Simulation summary

Task: estimate the DFT-PBE result for a sheet of Al4TeSeS2 (remark: doubtful).
Answer: EA 3.86 eV